[mBEEF] monoclinic AgFeZr₂F₁₁ [C2/m, monoclinic], Hf incorporated on the Zr sublattice, on 1 of 4 sublattice sites (remark: doubtful: it includes the strain energy of another functional's geometry): substitution energy = -0.17 eV
[r2SCAN] tetragonal Mg₂HfIn [P4/mmm, tetragonal], neutral vacant Mg site, supercell size: 32 atoms: average nearest-neighbor outward relaxation at the defect site = -0.033 angstrom, maximum displacement of a host atom from its unrelaxed position = 0.119 angstrom
[HSE06] L12 FePd₃ [Pm-3m, cubic]: DOS within ~0.4 eV of EF = 0.400 states/eV per atom, spin polarization around the Fermi energy = -30.03 %, maximum site-projected spin moment = 3.847 μ_B [observed: ordered moment 3.1 μB (Cu3Au type, for Fe, atomically ordered, neutron diffraction)]
[r2SCAN] MgPb3S2Se2 [R3m], (11-20) surface, 10.3 Å film (remark: doubtful: it includes the strain energy of another functional's geometry): surface energy per unit area = 0.42 J/m2